Crystal  Case  Functional  Remark  Result
polar-oriented Al0.25Ga0.75N with SiO2 overlayers  Al atom (bonded to 4 N at 1.79 to 1.90 Å; 1.8 Å from the defect's centre; 1.5 Å into the Al0.25Ga0.75N from the interface at the N face (000-1) of Al0.25Ga0.75N) at an N dangling bond (backed by two Ga and one Al) (charge -1; 1.0 Å into the Al0.25Ga0.75N from the interface at the N face (000-1) of Al0.25Ga0.75N) in a stack  HSE  one small model of the interface  IAO partial charge on Al in the ground state 1.08 e
Ru_Mo at the (114)[1-10] symmetric tilt grain boundary in C11b MoSi2  one solute per 0.81 nm² of boundary area  RPBE  not checked against measurements; the fracture surfaces are metastable  solute-induced change in the work of separation per solute atom in the Rice-Wang model, lowest-energy site on either fracture surface (negative = embrittling) -0.67 eV
amorphous oxide with a metal composition of In:Ga:Zn = 1:4:1  In atom (with a share of the trapped electrons; neighbours O at 2.14, 2.19, 2.25 and 2.58 Å; H at 2.10 Å; nearest metal Ga at 2.63 Å; 1.72 Å from the defect) at an O vacancy holding one H (charge -1; as H on metal; the missing O was bonded to 1 In and 2 Ga; nearest metals In at 1.7 Å, Ga at 1.9 Å, Ga at 1.9 Å, Ga at 3.2 Å and Ga at 3.6 Å)  HSE06 ΔSCF on r2SCAN geometries  not checked against measurements; a learned potential made the glass; metals trap two of the electrons, and in HSE06 such forms are almost never as stable as charge +1; without the cell's charged background, about 0.2 eV higher per unit of positive charge  ΔE_B(In 3d) with respect to the pristine-film In average -0.33 eV
gas-phase addition Rh(Me-amd)(CO)2 + Cl2 = Rh(Me-amd)Cl2(CO)2  Me-amd: N,N'-dimethylacetamidinate  ωB97M-V//ωB97X-D3(BJ)  this method missed its lab check on activation energies; spin-contaminated  activation enthalpy ΔH‡ at 298 K for the singlet pathway from isolated reactants 23.2 kJ mol⁻¹
Rh_i in amorphous GeSe2  q = +1, E_F = E_g/2 above the VBM, average of the lowest-energy sites of all cells  PBEsol on r2SCAN geometries  not checked against measurements; a learned potential made the glass; the guest binds to a flaw of the glass in some cells  dissolution energy relative to bulk Rh -0.85 eV; incorporation energy relative to an isolated Rh atom -7.52 eV
gas-phase dissociative ionization e⁻ + CrO2(OiPr)2 → CrO(OiPr)2⁺ + O + 2 e⁻  -  PBE0-D3(BJ)//ωB97X-D3(BJ)  not checked against measurements; the double hybrid and the other functionals disagree  thermochemical threshold E_th(0 K) 12.23 eV
amorphous Ga-Zn oxide (Ga:Zn = 1:1)  Ga atom (bonded to 4 O; 1.63 Å from the defect) at an O vacancy (charge +2; the missing O was bonded to 2 Ga and 1 Zn; nearest metals Ga at 1.6 Å, Ga at 2.0 Å, Zn at 2.0 Å, Zn at 3.0 Å and Zn at 3.4 Å)  LAK on r2SCAN geometries  such values missed their lab check; a learned potential made the glass; includes a lasting rearrangement of the glass  ⁷¹Ga quadrupole coupling C_Q (eQV_zz/h) 15.8 MHz
reaction AlH(acac)* → AlH* + acac* on Al/Cu-terminated θ-CuAl2(101)  acac: acetylacetonate  rev-vdW-DF2  this method missed its lab check  activation energy from the adsorbed reactant 1.31 eV